First-principles data

According to DFT (r2SCAN), Ta₅Pd (space group Cmmm) has a density of states within about 0.4 eV of the Fermi level of 0.859 states/eV per atom.
According to DFT (r2SCAN), the (110) surface of NbCo2Ga (space group Fm-3m) (8.3 Å film) has a density of states within about 0.2 eV of the Fermi level of 0.570 states/eV per atom, a spin polarisation near the Fermi level of 1.04 % and a largest spin moment on one atom of 1.210 μB.